Compound; Symmetry; measured; Method; Calculated band gap [eV]
TaFeSi; Pnma; -; DFT-r2SCAN; 0.00
Li3CrO4; P2_12_12_1; -; r2SCAN+U; 0.58
Fe3P; I-4; -; DFT-r2SCAN; 0.00
Cd2Ge2As3P; C2; -; DFT-HSE06; 0.73
ordered Mg0.8Cd0.2Se; R3m; -; GW (G0W0@r2SCAN); 3.21
Al2SnTe; I-42d; -; DFT-HSE06; 1.64
CdAs2; I4122; band gap = 1.0 eV (approximate value, crystalline); DFT-HSE06; 0.93
CaSb4Te7; P-3m1; -; DFT-HSE06; 0.61
YSb3Te6; R3m; -; GW (G0W0@HSE06); 0.94
KMgP; P63/mmc; -; DFT-HSE06; 1.79
POBr2F; Pnma; -; HSE06+D3; 5.48
cubic spinel CdIn2O4; -; -; DFT-HSE06; 2.53
Ag3PSe4; Pmn2_1; -; DFT-r2SCAN; 0.83
MgZn2P2; P-4m2; -; DFT-HSE06; 1.52
PdAuO2; C2/m; -; HSE06 with spin-orbit coupling; 0.46
boehmite (AlO(OH)); Cmc2_1; -; DFT-HSE06; 7.34
BiInO2; R-3m; -; DFT-HSE06; 0.00
D023 HfAl3; -; band gap = 0 eV (metallic, no gap); revTPSS; 0.00
ordered ZnTe0.8S0.2; P3m1; -; DFT-HSE06; 1.29
antifluorite Rb2Se; Fm-3m; -; DFT-HSE06; 2.67
Cd3Te2S; Imm2; -; DFT-HSE06; 1.42
MgAl2SnN4; I-42m; -; DFT-HSE06; 3.38
CsNa3P4O12·4H2O; Imm2; -; DFT-HSE06; 7.13
Na5GaGe2; Ibam; -; DFT-HSE06; 0.00